Simulation summary

Calculations on an O atom (bonded to 2 In and 2 Ga; 2.62 Å from the defect) at interstitial H (charge -1; as a hydroxyl; nearest metals Ga at 2.4 Å, In at 2.6 Å, In at 2.6 Å, Zn at 3.0 Å and Ga at 3.2 Å) in amorphous InGaZnO4 generated with a cooling rate of 270 K/ps with LAK on r2SCAN geometries (remark: such values missed their lab check; a learned potential made the glass; it may ionize in a larger cell; metals trap two of the electrons, and in HSE06 such forms are almost never as stable as charge +1; includes a lasting rearrangement of the glass) yield a ¹⁷O quadrupole coupling constant (C_Q) of -2.64 MHz.